Simulation summary

[LAK on r²SCAN geometries] amorphous phase of In-Ga-Zn-O with 1:1:2 cation stoichiometry, Ga atom (bonded to 4 O; 3.47 Å from the defect) at an O vacancy holding two H (charge +2; as one H on metal and a hydroxyl; the missing O was bonded to 1 Ga and 2 Zn; nearest metals Ga at 1.9 Å, Zn at 2.0 Å, Zn at 2.5 Å, Ga at 3.3 Å and Zn at 3.4 Å) (remark: such values missed their lab check; a learned potential made the glass): quadrupole coupling C_Q of ⁷¹Ga = -14.6 MHz
[rev-vdW-DF2] AlH(CH₃)₂ at the Al-terminated (100) surface of RuAl precovered by 2.5 acac per nm², 1.61 nm² cell, acac: acetylacetonate (remark: this method missed its lab check on clean surfaces): adsorption energy (negative if bound) = -1.52 eV
[TASK] O interstitial (O_i) near the interface, o-HfO₂(100) on a-SiO₂, 1.2 Å from interface 1 in a-SiO₂, bonded to 2 O for q = +2 and to 1 Hf + 1 Si for q = -2 (remark: one site in one model; not converged with the cell's size; the same calculation in HSE06 missed its lab check): effective correlation energy U (charge -1) = 0.36 eV
[r²SCAN+rVV10] N_1 on clean MgO(100) (remark: this method missed its lab check on barriers; assumes that the spin changes freely along the path): hopping diffusion barrier in the easiest direction = 0.751 eV
[r²SCAN ΔSCF on r²SCAN+rVV10 geometries] non-crystalline InGaZnO₄ carrying 6.9 OH per nm² of surface, Ta atom (in C6H18N3Ta; bonded to 3 N, and to 2 O of the surface) of the adsorbed product of the step O-H* + O-Ta(NMe2)4* → (O)2Ta(NMe2)3* + HNMe2 (earlier: Ta(NMe2)5 binds at O-H and loses NMe2 as HNMe2), surface coverage 0.86 nm⁻² (remark: not checked against measurements; one small patch, and a learned potential made the glass; the surface is metastable, as it has a lower form; the product may have lower forms; less sure for a transition metal in a compound): core-level Ta 4f7/2 binding-energy shift (relative to Ta bonded to 5 N in gaseous Ta(NMe2)5) = 0.95 eV, initial-state part of the Ta 4f7/2 shift (relative to Ta bonded to 5 N in gaseous Ta(NMe2)5) = 1.65 eV, final-state (screening) part of the Ta 4f7/2 shift (relative to Ta bonded to 5 N in gaseous Ta(NMe2)5) = -0.70 eV
[DFT-HSE06] HfO2 (Pca21), C on O's site next to Si on Hf's site, charge -1, spin 1/2, on the O site with 4 Hf at a mean 2.18 Å, about C1 symmetry, nucleus: O with 3 Hf at 2.03 to 2.10 Å, 2.48 Å from the atom with the most spin (remark: this charge is never the stable one; the electron may be partly the host's own): net p spin on the atom (in its PAW sphere) = 0.049 electrons
[optB86b-vdW] a bilayer of PtSSe (S-Pt-Se from the bottom) in AbC BcA stacking, sites lettered from the bottom, anions in capitals (remark: not checked against measurements): valence band maximum relative to the vacuum above = -5.132 eV, conduction band minimum relative to the vacuum above = -4.307 eV
[r²SCAN with HSE06 band edges + a polaron self-interaction correction] cubic MgZn₇Se₈ (F4̄3m, #216), Sb-on-Se substitution (Sb_{Se}), ordered alloy, 16e, Zn×4 at 2.47 Å on average (remark: may be too deep; the host's gap may be too narrow; this method missed its lab check): transition level above valence band (0/-1) = 1.17 eV, transition level below conduction band (0/-1) = 1.32 eV
[DFT-HSE06] cubic Y₂O₃, Al–Al defect pair (Al_{Y}–Al_{Y}), charge -1, spin 1/2, on the Y site with 6 O at a mean 2.28 Å and the Y site with 6 O at a mean 2.28 Å, about C1 symmetry, nucleus: Y with 6 O at 2.24 to 2.39 Å, 3.83 Å from the atom with the most spin: net spin on the atom (in its Voronoi cell) = 0.120 electrons, net s spin on the atom (in its PAW sphere) = 0.005 electrons, net p spin on the atom (in its PAW sphere) = 0.017 electrons, net d spin on the atom (in its PAW sphere) = 0.052 electrons, net f spin on the atom (in its PAW sphere) = 0.004 electrons
[transition-state theory on HSE06-D3(BJ)//r²SCAN+rVV10] α-cristobalite SiO₂(101) with 4.9 Q3 silanols (single Si-OH) per nm², reaction O-CrO2Cl* + H2O → O-CrO2(OH)* + HCl (co-reactant's ligand exchange; following O-H* + CrO2Cl2 → O-CrO2Cl* + HCl; the grafted Cr is bonded to one O of the surface), surface supercell of 1.63 nm² (remark: r2SCAN+rVV10 missed its lab check on barriers; the products lie above the transition state): log10 of the rate constant of crossing the barrier in s⁻¹ (from the adsorbed state, 300 °C) = 5.8, log10 of the rate constant of crossing the barrier in s⁻¹ (from the adsorbed state, 400 °C) = 6.9
[binary-encounter-Bethe (BEB) theory on G0W0 levels//ωB97X-D3(BJ)] gaseous SiEt3, name: triethylsilicon (remark: not checked against measurements): total electron-impact ionization cross section at 8 eV = 0.114 Å², total electron-impact ionization cross section at 10 eV = 0.491 Å², total electron-impact ionization cross section at 12 eV = 1.27 Å², total electron-impact ionization cross section at 15 eV = 3.59 Å², total electron-impact ionization cross section at 20 eV = 8.85 Å², total electron-impact ionization cross section at 30 eV = 16.2 Å²
[PBEsol on r²SCAN+rVV10 geometries] Si in place of Hf at the 180° domain wall on (010) in polar orthorhombic (Pca21) HfO2, with the tetragonal pattern kept and the polar layers in register, at +1% biaxial strain across the polar axis, charge 0, defect at (0, 0, 0) of the non-polar parent's cell, one defect per 53 Å² of wall, wall moving with oxygen staying in its cation tetrahedron (remark: not checked against measurements; the wall slides freely from some places): highest overall climb for the wall to pass the defect (easier direction) = 1.069 eV, highest overall climb for the wall to pass the defect (harder direction) = 1.070 eV
[optB88-vdW//rev-vdW-DF2] the reaction SiH* → H* + Si* on Si-terminated Mo3Si(110) precovered with 5.9 O per nm², 1.35 nm² cell (remark: not checked against measurements): reaction energy (each species adsorbed separately) = 0.16 eV
[DFT-r2SCAN] Zn on Ga's site with added H near the interface of Si3N4 on the polar faces of GaN, 3.5 Å into the GaN from interface 1, the Ga face, (0001), of GaN against Si3N4 (remark: one site in one model; shallow levels aren't counted; its depth differs with its charge): stable charge across the gap of GaN = 0.00 e
[HISS] N interstitial near the SiO₂/Si₃N₄ interface, in a-Si₃N₄, 5.9 Å from interface 1, bonded to 3 Si when q = +1 and to 3 Si when q = -1, E_F − E_VBM(a-Si₃N₄) = 0, N₂ molecular reference (remark: one site in one model; not checked against measurements): formation energy (charge 0) = 1.58 eV, formation energy (charge -1) = 3.54 eV
[DFT-r2SCAN] a Ga vacancy near the interface of Al2O3 on Ga-terminated GaAs(001), 9.0 Å into the GaAs from interface 2, the lower cation-terminated (001) face of GaAs against Al2O3, at a site bonded to 4 As (remark: one site in one model; the defect moves or rebonds away from this site; not converged with the cell's size; the same calculation in HSE06 missed its lab check): transition level above valence band of GaAs (+1/-2) = 0.17 eV
[r²SCAN+rVV10 with HSE06 band edges] AlSb (F-43m), interstitial Pt, with the pure elements as reservoirs (remark: a lower state may be missing; not checked against measurements): formation energy with Fermi level in mid gap = 0.60 eV, most stable charge with Fermi level in mid gap = 0.00 e
[DFT-HSE06] CuAu-type InGaAs₂, vacancy–Si defect pair (V_{In}–Si_{In}), alloy with ordered site occupancies, energetically preferred defect structure taken separately for each charge (remark: not checked against measurements): change in formation energy at a hydrostatic volume change of -1.5% (charge -1, Fermi level at the valence band top) = -267 meV, change in formation energy at a hydrostatic volume change of +1.5% (charge -1, Fermi level at the valence band top) = 240 meV, change in formation energy at -2% biaxial strain in the (001) plane (charge -1, Fermi level at the valence band top) = -545 meV, change in formation energy at +2% biaxial strain in the (001) plane (charge -1, Fermi level at the valence band top) = 394 meV, change in formation energy at -1% strain under uniaxial stress along [100] of the tetragonal cell in the most favourable orientation (charge -1, Fermi level at the valence band top) = -214 meV, change in formation energy at +1% strain under uniaxial stress along [100] of the tetragonal cell in the most favourable orientation (charge -1, Fermi level at the valence band top) = 29 meV
[PBEsol on r²SCAN geometries] hexagonal Ta₅N₆ (P6₃/mcm, #193), Ti-on-Ta substitution (Ti_{Ta}), lowest-energy inequivalent site (remark: not checked against measurements): solution energy (against bulk Ti and bulk Ta) = -1.65 eV
[HISS + transition-state theory with a kT/h prefactor] oxygen vacancy (V_O) close to the interface of ZnO(112̄0) with amorphous Al₂O₃, 2.1 Å into the amorphous Al2O3 from interface 1, total charge +2, reaction: H in the O vacancy + H on a nearby anion → the vacancy + H2 (remark: one path at one site in one model; only one step of a longer route, starting from an intermediate; not checked against measurements): log10 of the zero-point-corrected reverse rate per second (at 125 °C) = 7.4, log10 of the zero-point-corrected reverse rate per second (at 400 °C) = 9.9
[LAK on r²SCAN geometries] amorphous phase of In-Ga-Zn-O with 4:2:3 cation stoichiometry, O atom (neighbours Ga at 1.85 Å (which has 4 O), In at 2.14 Å (6 O), In at 2.26 Å (6 O); 2.76 Å from the defect) at an O vacancy with one H 2.8 Å away (charge 0; as H on metal; the missing O was bonded to 2 In and 1 Ga; the metals nearest to the vacant site are Ga at 1.8 Å, Ga at 2.3 Å, In at 2.4 Å, Zn at 2.5 Å and In at 2.9 Å) (remark: a learned potential made the glass; it may ionize in a larger cell; this form is never the stable one in HSE06): net s spin on the atom (in its PAW sphere) = 0.005 electrons, net p spin on the atom (in its PAW sphere) = 0.035 electrons
[RPBE on rescaled r²SCAN geometries] NiSi2 (Fm-3m), H trapped at a vacancy of Si, H next to 1 Ni and 1 Si, including the vacancy's formation, H taken from H2 gas, removed Si referred to the pure element (remark: not checked against measurements): solution energy (without zero-point energy) = 1.17 eV, solution energy (with zero-point energy from r2SCAN) = 1.22 eV
[B3LYP-D4/C-PCM with 12 explicit outer waters] aqueous [La(C2H7O7P2)(H2O)7]²⁺, capped square antiprismatic, singlet, ligand bound by 2 phosphoryl O, protonated at alcohol O and phosphoryl O ×3; ligand, in any protonation state: 1-hydroxyethane-1,1-diphosphonate: mean bond length from La to the ligand's phosphoryl O = 2.610 Å, mean bond length from La to water = 2.690 Å, number of hydrogen bonds donated to the outer waters = 12, number of hydrogen bonds accepted from the outer waters = 8
[r²SCAN ΔSCF] a-Ga-Zn-O (cation ratio Ga:Zn = 2:1), O atom (neighbours Ga at 1.84 Å (which has 4 O), Ga at 1.87 Å (3 O), Zn at 1.95 Å (4 O); 2.62 Å from the defect) at an O vacancy holding two H (charge 0; as two H on metals; the missing O was bonded to 2 Ga and 1 Zn; nearest metals Ga at 1.7 Å, Ga at 1.9 Å, Zn at 2.0 Å, Zn at 3.0 Å and Ga at 3.1 Å) (remark: not checked against measurements; a learned potential made the glass): core-level O 1s binding-energy shift (relative to its element's mean in the defect-free film) = -0.06 eV
[DFT-PBEsol] Ti_1 on clean InP(110) (remark: the same calculation in r2SCAN+rVV10 missed its lab check on metal adatoms; the adatom is only metastable, as it can enter the surface; the adatom is metastable, as it's lower once it enters or rearranges the surface; it lies within the top layers, so is no ordinary adatom): adsorption energy from the free atom (negative if bound) = -4.909 eV
[a collision-limit estimate on ωB97M(2)//PBE0-D3(BJ)] the gas-phase reaction MoCl4(NMe2) → MoCl4 + NMe2 (remark: not checked against measurements): log10 of an upper bound on the high-pressure rate constant in s⁻¹ (200 °C) = -2.5, log10 of an upper bound on the high-pressure rate constant in s⁻¹ (300 °C) = 1.2
[HSE06 on r²SCAN geometries] amorphous phase of In-Ga-Zn-O with 2:1:1 cation stoichiometry, O atom (bonded to 1 In, 1 Ga and 1 Zn; to 1 In, 2 Ga and 1 Zn without the defect; 2.36 Å from the defect) at an O vacancy holding one H (charge -1; as H on metal; the missing O was bonded to 1 In and 2 Ga; nearest metals Ga at 1.9 Å, Ga at 2.0 Å, In at 2.3 Å, In at 3.0 Å and Zn at 3.5 Å) (remark: such values missed their lab check; a learned potential made the glass; it may ionize in a larger cell; metals trap two of the electrons, and in HSE06 such forms are almost never as stable as charge +1): quadrupole coupling C_Q of ¹⁷O = 4.40 MHz
[RPBE//rev-vdW-DF2] AlHCl(a) → AlCl(a) + H(a) on the Al-terminated (101̄1) face of Ni₂Al₃: activation barrier from the adsorbed reactant = 0.37 eV
[r²SCAN with a full core hole] a-In-Zn-O (cation ratio In:Zn = 1:5), O atom (neighbours Zn at 1.98 Å (which has 4 O), In at 2.05 Å (4 O), In at 2.07 Å (5 O); 2.35 Å from the defect) at an O vacancy (charge +2; the missing O was bonded to 2 In and 2 Zn; nearest metals In at 2.4 Å, In at 2.5 Å, Zn at 2.6 Å, Zn at 2.6 Å and Zn at 3.4 Å) (remark: such values missed their lab check; a learned potential made the glass): shift of the onset of the O K-edge absorption (relative to the same atom without the defect) = -0.02 eV, shift of the centroid of the O K-edge absorption (relative to the same atom without the defect) = -0.10 eV
[r²SCAN+rVV10] InF₃ surface with (011̄2) orientation, top In atom (originally bonded to 6 F) carrying 1 OH (the surface has 1 F fewer), cell area 1.17 nm²: Bader charge of the In atom = 2.20 e, total Bader charge of the ligands = -0.62 e, outward displacement of the In atom = -0.05 Å, length of the In atom's shortest bond to the surface = 2.10 Å, number of the In atom's remaining bonds to the surface = 5
[DFT (LDA)] heterobilayer of parallel GaSe-type InS stacked on SnSe₂ in the AbC BccB configuration, stacking sequence read from the bottom up, capital letters denote anions, lattice-matched by strain (remark: not checked against measurements): energy relative to AbC AbbA stacking = 5.78 meV per unit cell, interlayer spacing between the facing atomic planes = 2.863 Å, electrostatic potential step (vacuum above minus below) = 13.6 mV, interlayer shear mode of rigid layers = 15.9 cm-1, interlayer breathing mode of rigid layers = 29.2 cm-1
[r²SCAN+rVV10] adsorbed 2-atom Fe cluster on the bare NiSi(010) surface, indexed in Pnma with the shortest axis as b, lowest-energy configuration found, surface reaction allowed (remark: may include a change of the surface itself; it reacts with the surface, and a lower structure may well be missing; the thin slab distorts; the surface is metastable, as it has a lower form): shortest Fe-Fe distance within the cluster = 3.08 Å, shortest distance to a surface Si atom = 2.28 Å, net Bader charge on the cluster = 0.33 e, net Hirshfeld spin moment on the cluster = 5.0 μB, adhesion energy against the free cluster frozen in this shape (positive if bound) = 8.48 eV